First-principles data

Calculations on the (100) surface plane of MgGaNO in Pca2_1, #29 (11.2 Å film) with MACE-MPA-0+D3(BJ) (machine-learned potential) yield a surface energy σ of 1.74 J/m².